Computed values

otherwise H-covered Si(001)-2×1 with rebonded SB steps, reaction GeH3SiH3(g) → GeH2SiH3* + H* (dissociative adsorption) at two neighbouring rebonded atoms at a step's foot (bare Si and bare Si), 4.73 nm² cell | transition-state theory on rev-vdW-DF2//r2SCAN+rVV10 (remark: r2SCAN+rVV10 missed its lab check on barriers) | log10 of the rate of crossing the barrier in s⁻¹ (from the gas at 1 Torr, per free site, 800 °C) 4.0 | log10 of the rate of crossing the barrier in s⁻¹ (from the gas at 1 Torr, per free site, 1000 °C) 3.6